Calculated properties

Q: What does Boltzmann equation in PET-MAD, on a structure that the potential relaxed and DFT didn't give for CuFO2Sr (Cmme) (temperature: 300)?
A: The relative coherence contribution to the lattice thermal conductivity at 300 K (BTE, machine-learned potential) is 4 %, the Γ_4ph/Γ_total of heat-carrying modes (300 K, BTE, ML potential) is 9 % and the MLIP-BTE mean free path Λ_50 at 50% thermal conductivity accumulation at 300 K is 21.4 nm.

Task: estimate the r2SCAN+rVV10 result for Bi2GeSe3Te (R3m).
Answer: lowest optical phonon frequency 24 1/cm and highest zone-centre phonon wavenumber with the longitudinal-optical (LO) correction 181 1/cm

Q: What does r2SCAN give for Ca2RhH6 (P4/mmm)?
A: The phonon contribution to the resistivity at 77 K (Ziman formula, r2SCAN meta-GGA) is 0.40 μΩ·cm, the temperature coefficient of the phonon-limited resistivity at 300 K is 0.658 % per K, the intraband plasma energy at the r2SCAN level is 3.45 eV and the ρ(300 K) for 8 nm × 8 nm wire from r2SCAN is 4.0 μΩ·cm.

Task: estimate the r2SCAN+D4 result for CI2OZr2 (P2/c) (remark: or more).
Answer: m*_e along the heaviest axis 50 m0